DFT results

BeGa₂O₄ (P2₁/m) | HSE06 | calculated smallest valence-to-conduction band separation at the same k-point: 4.84 eV
K₂GaAs₂ (Pnma) | r2SCAN+rVV10 | E_form: -0.6 eV atom⁻¹
KSeO₂F (Cc) | r2SCANh | calculated bandgap: 4.4 eV
Ba₇Ga₄Sb₉ (Pmmn) | r2SCAN+rVV10, for the best-conducting or the mean polarisation (remark: above a zero of ε1 at 0.83 eV that is too damped to count) | lowest plasmon energy for the electric field along the most conductive direction or averaged over directions: 11.43 eV
CsRb₂Li₃Sb₂ (R3̄m), temperature: 300 | Boltzmann equation in PET-MAD, on a structure that the potential relaxed and DFT didn't | average κL at 300 K (MLIP, BTE): 0.80 W m⁻¹ K⁻¹ | lattice contribution to the thermal conductivity at 300 K, maximum over all directions (Boltzmann transport, machine-learnt potential): 0.95 W m⁻¹ K⁻¹ | smallest principal value of the MLIP-based BTE lattice thermal conductivity tensor at 300 K: 0.52 W m⁻¹ K⁻¹ | anisotropy factor κ_lat(max)/κ_lat(min) at T = 300 K from the BTE with MLIP force constants: 1.82 | isotropic average of κl at 300 K in the absence of isotopic disorder (MLFF-based Boltzmann transport calculation): 0.84 W m⁻¹ K⁻¹ | average phonon linewidth-to-frequency ratio at 300 K from the Boltzmann transport equation with a machine-learned interatomic potential: 5.7 %
antiperovskite Mn₃SnN | r²SCAN | spin polarization of the current (negative for minority spin): 0.0 % | lowest intraband plasma frequency over all polarization directions: 2.74 eV | maximum plasma frequency over all directions: 2.74 eV | ρλ figure of merit: 26.0 10⁻¹⁶ Ω m² | resistivity–mean free path product along the most favorable axis: 26.0 10⁻¹⁶ Ω m² | (ρλ)_max (worst axis): 26.0 10⁻¹⁶ Ω m²
PdGa (Pm-3m) | r²SCAN | net magnetic moment μ: 0.0 μB per atom
Sn₃S₂Br₂ (C2/m) | r2SCAN+rVV10 | static relative permittivity: 39